Calculated properties

According to r²SCAN on r²SCAN+rVV10 geometries, a surface Hf atom (bonded to 6 O, and to Cl of the adsorbate; 1.0 Å below the adsorbate-free surface's top heavy atom) beside reacted TaCl5 (split into Cl4Ta (on Hf and O) and Cl (on Hf)) on bare monoclinic HfO2(001) (coverage 0.95 per nm²) (remark: the surface is metastable, as it has a lower form; other products may be lower) has a ground-state Bader charge of Hf of 2.63 e and an atoms-in-molecules (AIM) charge on Hf with the core vacancy present and its charge counted of 2.75 e. At the hybrid DFT (HSE06) level, an aluminum substitutional on silicon neighboring a chlorine substitutional on carbon in 4H-silicon carbide (P6$_{3}$mc, no. 186) (in its lowest form at each charge) (remark: its two charges lie on unlike sites or axes; not checked against measurements) shows an ε(+2/+1) − E$_{VBM}$ at ΔV/V = -1.5% (hydrostatic) of 2.166 eV, an ε(+2/+1) − E$_{VBM}$ at ΔV/V = +1.5% (hydrostatic) of 2.110 eV, a Fermi level above E$_{V}$ at which the stable charge state changes between +2 and +1, with -2% biaxial strain in the (001) plane of 2.093 eV, a Fermi level above E$_{V}$ at which the stable charge state changes between +2 and +1, with +2% biaxial strain in the (001) plane of 1.977 eV, a (+2/+1) charge transition level above the VBM at -1% strain under uniaxial stress along [100], most favorable defect orientation of 2.064 eV and a (+2/+1) charge transition level above the VBM at +1% strain under uniaxial stress along [100], most favorable defect orientation of 2.080 eV. At the r²SCAN+rVV10 level, the reaction O-H* + Ti(OMe)4 → O-Ti(OMe)3* + MeOH (first ligand exchange) on (101) face of α-cristobalite (SiO$_{2}$) bearing 4.9 single silanols (≡Si–OH) per square nanometre (1.63 nm² cell) shows an E$_{HOMO}$ (slab, vs. vacuum, after reaction, any gas product removed) of -6.86 eV, a position of the reacted slab's lowest empty electronic state relative to E$_{vac}$ after release of any product gas of -2.33 eV and a Δμ$_{⊥}$ per cell after the step vs. the surface before it (positive outward, any gas product removed) of 0.31 e Å. At the rev-vdW-DF2 level, a single In adatom on β-Si3N4(10-10) with 4.5 NH2 and 4.5 NH per nm² (unreacted with the surface) (remark: the same calculation in r2SCAN+rVV10 missed its lab check) shows an adatom adsorption energy vs. free atom, sign chosen so that positive means bound of 0.78 eV. At the harmonic transition-state theory on r²SCAN+rVV10//rev-vdW-DF2 level, Al(N(CH$_{3}$)$_{2}$)2F → Al(N(CH$_{3}$)$_{2}$)F + N(CH$_{3}$)$_{2}$ (all species adsorbed, Ni$_{2}$Al$_{3}$(10$\bar{1}$1), Al termination) (remark: the same calculation in rev-vdW-DF2 missed its lab check on barriers) shows a log10 of the forward rate constant in s⁻¹ at 200 °C of 4.4, a log10 of the forward rate constant in s⁻¹ at 300 °C of 6.0, a log10 of the forward rate constant in s⁻¹ at 400 °C of 7.1, a log10 of the reverse rate coefficient in s⁻¹ per surface site at 300 °C, for unit coverages of the reacting species of 7.4 and a log10 of the fraction of gas-phase collisions with the surface that lead to reaction at 300 °C of 0.0. According to rev-vdW-DF2, an AbbA–CbbC-stacked antiparallel homobilayer of GaSe-type AlSe (sites lettered from the bottom, anions in capitals) (remark: not checked against measurements) has an E$_{VBM}$ − E$_{vac}$ (top side) of -5.773 eV and a conduction-band minimum (CBM) measured from the upper-surface vacuum level of -4.076 eV. According to HSE06 on r²SCAN geometries, an O atom (bonded to 3 In; 3.03 Å from the defect) at an O vacancy with one H 2.6 Å away (charge -1; as H on metal; the missing O was bonded to 2 In and 1 Ga; the metals nearest to the vacant site are Ga at 1.6 Å, In at 1.9 Å, In at 2.0 Å, Ga at 3.6 Å and In at 3.7 Å) in amorphous In-Ga-O with In:Ga = 1:1 (remark: such values missed their lab check; a learned potential made the glass; metals trap two of the electrons, and in HSE06 such forms are almost never as stable as charge +1) has a ¹⁷O quadrupolar coupling constant C_Q of 4.40 MHz. According to r²SCAN ΔSCF on r²SCAN+rVV10 geometries, a C atom (in a molecule with no bond to the surface; bonded to H and 2 C; one of 5 alike) of intact adsorbed benzaldehyde on Si(100)-(2×1):H,OH with one of each on every dimer and all OH along the same edge of the row (coverage 0.85 per nm²) (remark: its lab check passed, but had no case like this; the surface is metastable, as it has a lower form; at best metastable, as a reacted form is lower; less sure, as electrons probably drifted into a level that the hole pulls down) has a binding energy E$_{b}$ of the carbon 1s level with respect to the vacuum level of the surface without adsorbates (calibrated to one measured line) of 290.02 eV. At the r²SCAN+rVV10//rev-vdW-DF2 level, CO$_{2}$ adsorbed on Ru(10$\bar{1}$5) with an O precoverage of 14.8 nm⁻² (1.35 nm² cell) (remark: the same calculation in rev-vdW-DF2 missed its lab check on clean surfaces; the search may have missed a lower arrangement of the layer) shows an adsorption energy E$_{ads}$ (negative = bound) of -0.45 eV. According to LAK on r²SCAN geometries, an O atom (bonded to 2 Ga and 1 Zn; to 2 Ga and 2 Zn without the defect; 2.99 Å from the defect) at an O vacancy holding one H (charge +1; as H on metal; the missing O was bonded to 2 Ga and 2 Zn; nearest metals Ga at 1.7 Å, Ga at 2.2 Å, Zn at 2.5 Å, Zn at 2.5 Å and Zn at 2.9 Å) in amorphous Ga-Zn oxide (Ga:Zn = 2:1) (remark: such values missed their lab check; a learned potential made the glass) has a ¹⁷O quadrupolar coupling constant C_Q of 3.08 MHz. At the DFT (r2SCAN) level, layered hexagonal (held flat) AlN with Y on 33.3% of the cation sites (clamped to the wurtzite phase's (0001) plane at +2% biaxial strain, one quasi-random Al32Y16N48 cell) (remark: not checked against measurements) shows a lattice parameter a of 3.417 Å and a unit-cell parameter c of 4.768 Å. At the hybrid DFT (HSE06) level, a chlorine substitutional on oxygen neighboring a germanium substitutional on aluminum in α-alumina (R$\bar{3}$c, no. 167) (charge +1, spin 1/2, about C1 symmetry, nucleus: Cl with 3 Al at 2.12 to 2.25 Å and 1 Ge at 2.38 Å, part of the defect, 2.38 Å from the atom with the most spin) (remark: this charge is never the stable one) shows a C$_{Q}$(³⁵Cl) of 13.6 MHz, an asymmetry parameter η of 0.76, a N↑ − N↓ in the atom's Voronoi cell of 0.067 electrons, a s-orbital spin population in the atom's PAW sphere of 0.005 electrons, a p-orbital spin population in the atom's PAW sphere of 0.036 electrons and a N$_{d}$↑ − N$_{d}$↓ in the atom's PAW sphere of 0.012 electrons. According to DFT (r2SCAN), a lanthanum substitutional on hafnium neighboring a lanthanum substitutional on zirconium in ordered Hf$_{0.5}$Zr$_{0.5}$O$_{2}$ (Pc, no. 7) (polar orthorhombic phase, Hf and Zr in alternate (001) planes, charge 0, atom: O with 1 O at 1.50 Å, 2 Hf at 2.21 to 2.27 Å and 1 Zr at 2.40 Å, 4.5 Å from the defect) has a ground-state Bader charge of O of -0.74 e and a defect-induced change in the Bader charge on oxygen of 0.58 e. At the rev-vdW-DF2//r²SCAN+rVV10 level, the reaction Al* + 3 F* + TMEDA(g) → Al vacancy + AlF3(TMEDA)(g) (TMEDA = tetramethylethylenediamine) at a top Al atom (originally bonded to 5 F) on (11$\bar{2}$0) surface of α-AlF$_{3}$ (1.39 nm² cell) (remark: not checked against measurements) shows an overall reaction energy, normalized per atom removed of 1.53 eV. According to HSE06 on r²SCAN+rVV10 geometries, B3-type Al$_{0.75}$Sc$_{0.25}$N with cation-site occupancies of 2.08% Mg and 2.08% Zr (stress-free, one quasi-random Al34Sc12ZrMgN48 cell) (remark: not checked against measurements) has a VBO vs. wurtzite phase, anion-site alignment of 0.03 eV and a conduction band minimum relative to that of the wurtzite phase, anion-aligned of -0.93 eV. At the hybrid DFT (HSE06) level, a boron substitutional on beryllium in wurtzite beryllium oxide (P6$_{3}$mc, no. 186) (net spin 1 μB at charge -2 and 0 μB at charge -3, in a metastable form at charge -2) (remark: one charge is never the lowest (negative U)) shows a generalized coordinate change ΔQ, charge states -2/-3 of 4.16 amu^½ Å and a largest shift in atomic position between the relaxed -2 and -3 charge states of 0.73 Å. At the HSE06 on r²SCAN geometries level, an In atom (bonded to 5 O; to 4 O without the defect; 3.50 Å from the defect) at interstitial H (charge -1; as H on metal; nearest metals In at 1.8 Å, Zn at 2.1 Å, Ga at 2.7 Å, Zn at 3.1 Å and Ga at 3.5 Å) in amorphous In-Ga-Zn oxide (In:Ga:Zn = 3:2:1) (remark: such values missed their lab check, which had only other elements; a learned potential made the glass; usually not the lowest form at this charge) shows a quadrupole coupling constant C_Q of ¹¹⁵In of -398 MHz. At the ωB97X-D3(BJ) level, the transition state of the gas-phase protolysis Pt(CH3)CpCl2 + HCl → PtCpCl3 + CH4 (singlet path) shows an imaginary frequency ν‡ (absolute value) of 82 cm^-1, a Pt–H distance for the extra bond between the two reactants of 2.03 Å, a Mayer bond order of the additional Pt–H bond between the two reactants of 0.17 and a Hirshfeld group charge Q of the atoms originating from the first reactant of 0.59 e. At the r²SCAN+rVV10 level, the band of the twist of CH2 bonded to C and N (mixed with the rock of CH3 bonded to C; the lower in wavenumber of 2 such; one mode per cell) at the reacting site before the step O-H* + O-SiH2(NEt2)* → (O)2SiH2* + HNEt2 (earlier: SiH2(NEt2)2 binds at O-H and loses NEt2 as HNEt2) on amorphous InGaZnO$_{4}$ with a surface OH density of 6.9 nm⁻² (1.2 nm² cell) (remark: such values missed their lab check in r2SCAN+rVV10; one small patch, and a learned potential made the glass) shows an ω$_{harm}$ of 1318 cm^-1. According to HSE06-D3(BJ)//r²SCAN+rVV10, the ligand transfer F* + AlCl(CH3)2 → CH3* + AlFCl(CH3), which hands CH3 to a top Zn atom (originally bonded to 4 F and 1 O) on surface-fluorinated wurtzite ZnO(10$\bar{1}$0), θ(F) = 11.9 nm⁻² (1.34 nm² cell) (remark: r2SCAN+rVV10 missed its lab check on barriers; a higher saddle may lie on the way; a lower path may exist; a more strongly bound state lies off this path; the surface is metastable, as it has a lower form) has a largest cumulative energy rise from any state to a later one on the reaction and desorption pathway of 1.87 eV. According to PBE0-D3(BJ)//ωB97X-D3(BJ) (ωB97X-V for some structures), the gas-phase oxidative addition Ru(PhEt) + HF → RuH(PhEt)F (PhEt: ethylbenzene) (remark: the same calculation in ωB97M-V missed its lab check on activation energies) has an activation enthalpy at 298 K relative to the separated reactants on the triplet surface of 25.8 kJ/mol. At the r²SCAN+rVV10//rev-vdW-DF2 level, the sublimation 1/2 La2(OtBu)2(C5H5)4(s) → LaC14H19O(g) (molecular crystal, space group P21/c, 2 formula units per primitive cell, hypothetical packing copied from the Er analogue) (remark: the same calculation in rev-vdW-DF2 missed its lab check on differences between like compounds) shows a ΔE$_{sub}$ (static, no vibrations) of 193.6 kJ/mol and a heat of sublimation at 298 K of 186.0 kJ/mol. According to LAK on r²SCAN geometries, a Ga atom (bonded to 4 O; 3.99 Å from the defect) at an O vacancy holding one H (charge +1; as H on metal; the missing O was bonded to 1 Ga and 3 Zn; nearest metals Zn at 1.8 Å, Zn at 1.8 Å, Zn at 2.2 Å, Ga at 2.7 Å and Zn at 3.3 Å) in amorphous indium gallium zinc oxide with an atomic ratio of In:Ga:Zn = 1:1:2 (remark: such values missed their lab check; a learned potential made the glass; the sign means little, as η is near 1) has a ⁷¹Ga quadrupolar coupling constant C_Q of -12.3 MHz. According to PBE0-D3(BJ)/SMD//B3LYP-D4, the aqueous cleavage of the Si-O bond of Si(OSiH3)(OH)2-OSiH3 (a cluster model of SiO2) by H3PO4 (4 further explicit waters, etchant at 1 mol/L, associative path) (remark: this method missed its lab check; in ωB97M-V/SMD it lies below a neighboring minimum, so is no barrier from that side) has a TS2 free energy referenced to the free reactants (H-transfer step, T = 25 °C) of 65.0 kJ/mol and a Gibbs free energy of TS3 (Si-O bond cleavage) relative to the separated reactants at 25 °C of 67.8 kJ/mol. According to DFT (r2SCAN), an In atom (bonded to 6 O; 3.48 Å from the defect) at an O vacancy with one H 3.8 Å away (charge -1; as H on metal; the missing O was bonded to 1 Ga and 2 Zn; the metals nearest to the vacant site are In at 1.6 Å, In at 1.8 Å, Zn at 1.9 Å, Zn at 3.5 Å and In at 3.6 Å) in amorphous indium gallium zinc oxide with an atomic ratio of In:Ga:Zn = 5:1:3 (remark: not checked against measurements; a learned potential made the glass; it may ionize in a larger cell; metals trap two of the electrons, and in HSE06 such forms are almost never as stable as charge +1; without the cell's charged background, about 0.2 eV higher per unit of positive charge; with the core hole its sign may differ) has an initial-state In 1s binding energy relative to the average for indium in the defect-free film of -0.14 eV and an initial-state contribution to the In 1s binding energy shift, referenced to the same atom with no defect present of -0.06 eV. At the PBEsol on r²SCAN geometries level, Ca migration by the vacancy mechanism in NbC (Fm-3m) (on Nb's site, paired with a vacancy of Nb) (remark: not checked against measurements; the ideal crystal is unstable in this method) shows a vacancy–solute binding energy, positive for attraction of -0.08 eV. According to PBEsol ΔSCF on r²SCAN+rVV10 geometries, an O atom (in C2H5O; bonded to C, and to Zr of the surface; accepting an H bond from O) of reacted EtOH (split into C2H5O (on Zr) and H (on O)) on clean m-ZrO$_{2}$(001) (coverage 0.93 per nm²) (remark: not checked against measurements; the surface is metastable, as it has a lower form; other products may be lower) has an O 1s binding energy shift referenced to O bonded to H and C in gaseous ethanol of -2.12 eV. At the harmonic transition-state theory on RPBE//rev-vdW-DF2 level, the dissociation of adsorbed CH$_{2}$CHCH into adsorbed CH$_{2}$CCH and H on Al(CH$_{3}$)-precovered Al/Rh-terminated RhAl(110) (5.9 Al(CH$_{3}$)/nm²) (1.01 nm² cell) (remark: the layer rearranges into a higher form than its reference, and a lower one may exist; an adsorbed state may be short-lived; the barrier may be far too high, as the path may not begin at the reactant's lowest pose; only an estimate, as no saddle converged) shows a log10 of the forward rate constant in s⁻¹ at 200 °C of 0.0, a log10 of the forward rate constant in s⁻¹ at 300 °C of 2.2 and a log10 of the forward rate constant in s⁻¹ at 400 °C of 3.9. According to LAK on r²SCAN geometries, an O atom (bonded to 1 In and 2 Ga; 3.25 Å from the defect) at an O vacancy holding one H (charge -1; as H on metal; the missing O was bonded to 2 In and 2 Ga; nearest metals Ga at 1.8 Å, In at 2.4 Å, Ga at 2.5 Å, In at 3.1 Å and In at 3.3 Å) in amorphous indium gallium zinc oxide with an atomic ratio of In:Ga:Zn = 2:3:1 (remark: such values missed their lab check; a learned potential made the glass; it may ionize in a larger cell; metals trap two of the electrons, and in HSE06 such forms are almost never as stable as charge +1) has a ¹⁷O quadrupolar coupling constant C_Q of 5.39 MHz. At the TASK level, substitutional C on the Si site near the Al$_{2}$O$_{3}$/4H-SiC(0001) interface (0.6 Å into the 4H-SiC from interface 2, the C face, (000-1), of 4H-SiC against Al2O3, at a site bonded to 4 C) (remark: one site in one model; shallow levels aren't counted; includes a wider rearrangement of the stack) shows an equilibrium charge state for E$_{F}$ = E$_{VBM}$ of 4H-SiC of 2 e and a most stable charge state when E$_{F}$ lies at the CBM of 4H-SiC of -2 e. According to HISS, a regular Si-Si bond with added NH near the interface of SiO2 on relaxed Si0.25Ge0.75(001) (0.7 Å into the Si0.25Ge0.75 from interface 2) (remark: one site in one model; shallow levels aren't counted; a lower structure may be missing) has a q (E$_{VBM}$ ≤ E$_{F}$ ≤ E$_{CBM}$, Si$_{0.25}$Ge$_{0.75}$) of 0.00 e. At the r²SCAN+rVV10//rev-vdW-DF2 level, the reaction Al(CH3CH(CH2)CH3)3* → Al(CH3CH(CH2)CH3)2* + CH3CH(CH2)CH3* on Al-terminated θ-CuAl2(001) precovered with 7.1 Cl per nm² (1.83 nm² cell) (remark: the same calculation in rev-vdW-DF2 missed its lab check on clean surfaces' barriers; the surface itself rearranges; the layer rearranges into a higher form than its reference, and a lower one may exist; any barrier to entering the layer is left out) shows a transition-state energy relative to the gas-phase reactant of 0.16 eV.